Tm2Ti2O7 (Fd-3m): calculated and measured properties

Density. Experiment gives 7010 kg/m³, or 7.01 g/cm³. Calculations give 7.26 g/cm³ with r2SCAN and 7.29 g/cm³ with HSE06.